First-principles data

HSE06 on r2SCAN geometries run on amorphous InGaZnO4, O atom (bonded to 2 Ga and 1 Zn; to 1 In, 1 Ga and 1 Zn without the defect; 1.69 Å from the defect) at an O vacancy (charge +2; the missing O was bonded to 1 Ga and 3 Zn; nearest metals Zn at 2.1 Å, Zn at 2.1 Å, Ga at 2.1 Å, Zn at 2.3 Å and Ga at 3.1 Å) (remark: such values missed their lab check; a learned potential made the glass; the sign means little, as η is near 1) finished: ¹⁷O NMR quadrupolar coupling parameter C_Q = 4.81 MHz